## W2Sn2Se7Te (P3m1)
rev-vdW-DF2 results
N(E) within ~0.4 eV of E_F: 0.305 states/eV per atom

## NbNi9Al2 (P4/mmm), -0.75% uniaxial strain along [100]
DFT (PBEsol) results
remark: doubtful
N(E) within ~0.4 eV of E_F: 0.498 states/eV per atom

## HfZr3Si4 (Pmmn), on the lattice of HfTi3Si4
DFT (PBEsol) results
N(E) within ~0.4 eV of E_F: 0.433 states/eV per atom

## MnCd (Pm-3m)
DFT-LDA results
N(E) within ~0.4 eV of E_F: 0.716 states/eV per atom
max. atomic spin moment m_s: 3.201 Bohr magnetons

## lacunar spinel Mo4AlS8 (F-43m), +0.75% biaxial strain in the (001) plane
DFT (PBE) results
remark: doubtful: the average over energy may be far from the value at the Fermi level itself, and can even change the other way
N(E) within ~0.4 eV of E_F: 0.373 states/eV per atom

## Li4GaBSb2 (R-3m)
r²SCAN+SOC results
N(E) within ~0.4 eV of E_F: 0.187 states/eV per atom

## Hf3NbSe8 (Pm-3m), at 4.5 GPa
RPBE results
N(E) within ~0.4 eV of E_F: 0.576 states/eV per atom

## MgRu6As2P2 (Amm2), +1% biaxial strain in the (001) plane
DFT (PBE) results
N(E) within ~0.4 eV of E_F: 0.636 states/eV per atom
elastic strain energy: 2.624 meV/atom
mean biaxial stress (tension positive): 3.069 GPa

## SnSi (P21)
DFT (PBEsol) results
N(E) within ~0.4 eV of E_F: 0.185 states/eV per atom
Hill shear modulus: 27.09 GPa
E_Hill: 65.49 GPa
ν_H: 0.209
empirical Vickers hardness estimate: 4.091 GPa
longitudinal wave speed c_L in a polycrystal: 3.721 km s⁻¹

## NbRuCo2 (Pmm2), +0.5% uniaxial strain along [100]
DFT (PBE) results
N(E) within ~0.4 eV of E_F: 1.145 states/eV per atom
elastic strain energy: 0.158 meV/atom
uniaxial stress (tension positive): 0.885 GPa

## VPt3S8 (P2/m), on the lattice of VPt3Se8
PBE+D3(BJ) results
N(E) within ~0.4 eV of E_F: 0.379 states/eV per atom
spin polarisation in the vicinity of the Fermi level: 60.22 %
max. atomic spin moment m_s: 1.384 Bohr magnetons

## Sn3As4 (P6_3/m)
DFT-LDA results
N(E) within ~0.4 eV of E_F: 0.306 states/eV per atom
elastic constant C11: 43.10 GPa
elastic constant C12: 26.48 GPa
elastic constant C13: 23.02 GPa
elastic constant C33: 57.09 GPa
elastic constant C44: -0.11 GPa